Calculations on the cadmium mercury zinc sulfide CdHg2ZnS4 (space group Ama2) with r2SCAN meta-GGA yield a theoretical band gap of 0.68 eV.
Calculations on the lithium gold chloride Li3AuCl4 (space group R3m) with HSE06 hybrid DFT yield a theoretical smallest direct gap of 3.020 eV.